Simulation summary

FeCo4 (I4/mmm) / PBEsol / lattice constant a 2.452 Å / lattice constant c 17.54 Å / density 9.183 g/cm³ / mean distance to the nearest neighbour 2.425 Å / shortest distance between two atoms 2.419 Å
orthorhombic C<sub>3</sub>NbTaTi (No. 44) / MACE-MPA-0 (machine-learned potential) (remark: without LO-TO splitting) / highest zone-center phonon frequency 660 cm⁻¹
Ru4Ge3Si (R3), Ga substituting for Si, 1 in 4 / PBEsol / substitution energy 0.7 eV
cubic Al<sub>6</sub>BGaP<sub>8</sub> (No. 216) / PBEsol / bulk modulus 91 GPa
NbCoCu (Imma) / r2SCAN (remark: doubtful: it includes the strain energy of another functional's geometry) / formation energy 0.0 eV per atom
monoclinic S<sub>2</sub>Se (No. 5), neutral Li at an interstitial site (Li<sub>i</sub>), cell size N<sub>atoms</sub> = 24 / PBE+D3(BJ) / net spin moment of the cell 1 μB / largest spin moment on one atom 0.194 μB
Bi<sub>6</sub>SSe<sub>3</sub>Te<sub>5</sub>, atomically thin sheet / PBE / formation energy -0.3 eV per atom
trigonal C<sub>2</sub>SiZr (No. 156), substitutional vanadium impurity at the Si site (site 2 of 2), substitution level 1/8 / HSE06 / calculated widest gap near the Fermi level 1.447 eV / calculated gap between filled and empty levels 0.000 eV / net spin moment of the cell 1 μB / largest spin moment on one atom 0.110 μB
orthorhombic MoO<sub>9</sub>Re<sub>2</sub> (No. 65) / PBE (remark: doubtful) / density of states within about 0.4 eV of the Fermi level 0.303 states/eV per atom
phi-AgIn2 (I4/mcm), (101) surface, 8.9 Å film / PBE (remark: doubtful) / density of states within about 0.2 eV of the Fermi level 0.351 states/eV per atom
willemite-II N<sub>4</sub>Si<sub>3</sub> / r2SCAN+D3(BJ) (remark: doubtful: it includes the strain energy of another functional's geometry) / formation energy -1.2 eV per atom [measured: N4Si3 (phase not stated): formation enthalpy = -787.8 kJ/mol (298.15 K)]
orthorhombic GeO<sub>8</sub>Zr<sub>3</sub> (No. 65), substitutional Cl impurity at the O site (Cl<sub>O</sub>) (site 2 of 3), substitution level 1/16 / PBEsol / lattice constant a 6.666 Å / lattice constant b 6.982 Å / lattice constant c 6.417 Å / mean distance from the doped site to its 3 nearest neighbours 2.479 Å / change in volume per atom 4.772 %